Computed values

At the LAK on r2SCAN geometries level, an O atom (bonded to 1 In and 2 Ga; 2.62 Å from the defect) at interstitial H (charge +1; as a hydroxyl; nearest metals Zn at 2.5 Å, In at 2.8 Å, In at 2.8 Å, Ga at 3.0 Å and In at 3.1 Å) in a-InGaZnO4 (cooling rate 270 K/ps) (remark: such values missed their lab check; a learned potential made the glass) shows a C_Q (e²qQ/h) of ¹⁷O of 4.85 MHz.